Calculated properties

According to transition-state theory on r²SCAN+rVV10, bis(ethylcyclopentadienyl)ruthenium adsorbed on a full inhibitor layer of 1-hexene (bound by BuCHCH2 → C6H11* + ½ H2; 4.4 per nm²), less one molecule per cell, on clean (0001) surface of ruthenium (1.57 nm² cell, gas at 10 Pa) (remark: not checked against measurements; with estimated vibrations) has a log10 of the equilibrium site occupancy (fraction of sites) by the intact molecule at 250 °C, neglecting reactions of -5.6.
According to optB88-vdW//r²SCAN+rVV10, the reaction Ru(EtCp)2 → C14H17Ru* + H* (by C-H scission, and then H2O leaves to the gas; Ru(EtCp)2 = bis(ethylcyclopentadienyl)ruthenium) at a full inhibitor layer of 3-hexyne (bound by hexyne + H* → C6H11*; 2.7 per nm²), less one molecule per cell, on a-MoO₃ surface (4.1 OH nm⁻²) representing the native oxide of molybdenum (1.46 nm² cell) (remark: not checked against measurements; from a constrained structure, not a true saddle; its electronic state is in doubt; one patch of a glass that a learned potential made) has an ETS relative to the separated reactants of 0.34 eV, a surface reaction barrier starting from the adsorbed state of 1.44 eV and a ΔETS = ETS(with inhibitor) − ETS(without inhibitor), best site on each surface of 0.46 eV.